- HgCd3Se2Te2 in Cmm2: DFT (r2SCAN) conduction-band effective mass 0.05 m_e